Calculated properties

According to r2SCAN molecular dynamics, one impact of a neutral 25 eV H atom on monolayer of MoS2 (incident along the normal, on a line that passes 1.44 Å from S at the top and 1.89 Å from S at the top, slab at 0 K, depths below the host's highest atom, negative above it) (remark: one trajectory, not a mean) has a distance from the projectile to the nearest atom at 0.1 fs of 3.02 Å, a distance from the projectile to the nearest atom at 1 fs of 2.49 Å, a distance from the projectile to the nearest atom at 1.9 fs of 2.01 Å, a distance from the projectile to the nearest atom at 2.9 fs of 1.63 Å, a distance from the projectile to the nearest atom at 3.8 fs of 1.43 Å and a distance from the projectile to the nearest atom at 4.7 fs of 1.50 Å.
At the r2SCAN molecular dynamics level, one impact of a neutral 15 eV He atom on bare W(100) surface (incident along the normal, on a line that passes 1.86 Å from W at the top and 1.99 Å from W at the top, slab at 0 K, depths below the host's highest atom, negative above it) (remark: one trajectory, not a mean) shows a distance from the projectile to the nearest atom at 58.9 fs of 3.69 Å.
According to r2SCAN molecular dynamics, one impact of a neutral 50 eV Ar atom on Br-Si(100)(2×1) with one Si-Br bond on each dimer atom (incident at 75° from the normal, on a line that passes 1.68 Å from Br 2.1 Å above the top and 0.29 Å from Br 2.1 Å above the top, slab at 0 K, depths below the host's highest atom, negative above it) (remark: one trajectory, not a mean) has a distance from the projectile to the nearest atom at 0.8 fs of 3.90 Å, a distance from the projectile to the nearest atom at 5 fs of 3.62 Å, a distance from the projectile to the nearest atom at 9.2 fs of 3.45 Å, a distance from the projectile to the nearest atom at 13.4 fs of 3.40 Å, a distance from the projectile to the nearest atom at 17.6 fs of 3.39 Å and a distance from the projectile to the nearest atom at 21.7 fs of 2.93 Å.
At the r2SCAN molecular dynamics level, one impact of a neutral 50 eV Ar atom on clean (-111) surface of monoclinic HfO2 (incident along the normal, aimed at a point 0.1 Å from the highest Hf atom, on a line that passes 1.69 Å from O at the top and 0.10 Å from Hf 0.9 Å below the top, slab at 0 K, depths below the host's highest atom, negative above it) (remark: the pseudopotentials make the closest collision's repulsion too high; one trajectory, not a mean) shows a distance from the projectile to the nearest atom at 0.8 fs of 3.90 Å, a distance from the projectile to the nearest atom at 5 fs of 3.33 Å, a distance from the projectile to the nearest atom at 9.2 fs of 2.79 Å, a distance from the projectile to the nearest atom at 13.4 fs of 2.32 Å, a distance from the projectile to the nearest atom at 17.7 fs of 1.83 Å and a distance from the projectile to the nearest atom at 22.8 fs of 1.37 Å.
According to r2SCAN molecular dynamics, one impact of a neutral 25 eV F atom on bare Ru(0001) surface (incident along the normal, aimed at a point 0.1 Å from the highest Ru atom, on a line that passes 0.10 Å from Ru at the top and 1.48 Å from Ru 2.0 Å below the top, slab at 0 K, depths below the host's highest atom, negative above it) (remark: one trajectory, not a mean) has a distance from the projectile to the nearest atom at 25.4 fs of 3.10 Å.
According to r2SCAN molecular dynamics, one impact of a neutral 6.8 eV Xe atom on bare Pt(111) surface (incident at 45° from the normal, on a line that passes 1.08 Å from Pt at the top and 1.87 Å from Pt at the top, slab at 0 K, depths below the host's highest atom, negative above it) (remark: one trajectory, not a mean) has a distance from the projectile to the nearest atom at 1.3 fs of 4.46 Å, a distance from the projectile to the nearest atom at 24 fs of 3.86 Å, a distance from the projectile to the nearest atom at 44.4 fs of 3.35 Å, a distance from the projectile to the nearest atom at 64.8 fs of 2.89 Å, a distance from the projectile to the nearest atom at 85.7 fs of 2.55 Å and a distance from the projectile to the nearest atom at 108.3 fs of 2.44 Å.
At the r2SCAN molecular dynamics level, one impact of a neutral 5 eV Ar atom on (0001) surface of graphite (incident at 60° from the normal, on a line that passes 1.80 Å from C at the top and 0.95 Å from C at the top, slab at 0 K, depths below the host's highest atom, negative above it) (remark: one trajectory, not a mean) shows a distance from the projectile to the nearest atom at 72.8 fs of 2.66 Å, a distance from the projectile to the nearest atom at 88.4 fs of 2.74 Å, a distance from the projectile to the nearest atom at 104 fs of 2.99 Å, a distance from the projectile to the nearest atom at 119.6 fs of 3.26 Å, a distance from the projectile to the nearest atom at 150.7 fs of 3.56 Å and a distance from the projectile to the nearest atom at 166.3 fs of 3.67 Å.
According to r2SCAN molecular dynamics, one impact of a neutral 25 eV H atom on bare Cu(111) (incident along the normal, on a line that passes 0.71 Å from Cu at the top and 1.90 Å from Cu at the top, slab at 0 K, depths below the host's highest atom, negative above it) (remark: one trajectory, not a mean; leaves out the loss to the electrons, which may be larger) has a distance from the projectile to the nearest atom at 5.7 fs of 1.40 Å, a distance from the projectile to the nearest atom at 6.6 fs of 1.27 Å, a distance from the projectile to the nearest atom at 12 fs of 1.37 Å, a distance from the projectile to the nearest atom at 16.8 fs of 0.91 Å, a distance from the projectile to the nearest atom at 21.7 fs of 0.93 Å and a distance from the projectile to the nearest atom at 23.5 fs of 0.82 Å.
According to r2SCAN molecular dynamics, one impact of a neutral 25 eV Ar atom on rearranged form of amorphous Si3N4 with NH2 and NH (incident along the normal, on a line that passes 1.32 Å from N 3.1 Å below the top and 1.86 Å from N 2.8 Å below the top, slab at 0 K, depths below the host's highest atom, negative above it) (remark: one trajectory, not a mean; a learned potential made the glass) has a distance from the projectile to the nearest atom at 1.2 fs of 3.04 Å, a distance from the projectile to the nearest atom at 7.1 fs of 2.95 Å, a distance from the projectile to the nearest atom at 13 fs of 3.00 Å, a distance from the projectile to the nearest atom at 19 fs of 2.52 Å, a distance from the projectile to the nearest atom at 25.2 fs of 2.05 Å and a distance from the projectile to the nearest atom at 33.8 fs of 1.64 Å.
At the r2SCAN molecular dynamics level, one impact of a neutral 25 eV Ar atom on bare p(2×2)-reconstructed Si0.5Ge0.5(100) surface with buckled dimers (incident along the normal, aimed at a point 0.1 Å from the middle of the widest gap between the top atoms, on a line that passes 0.51 Å from Ge 2.9 Å below the top and 1.52 Å from Ge 4.3 Å below the top, slab at 0 K, depths below the host's highest atom, negative above it) (remark: one trajectory, not a mean) shows a distance from the projectile to the nearest atom at 39.6 fs of 1.64 Å, a distance from the projectile to the nearest atom at 43.7 fs of 1.75 Å, a distance from the projectile to the nearest atom at 66.9 fs of 2.33 Å, a distance from the projectile to the nearest atom at 107.3 fs of 2.89 Å, a distance from the projectile to the nearest atom at 142.5 fs of 3.56 Å and a distance from the projectile to the nearest atom at 165.4 fs of 4.18 Å.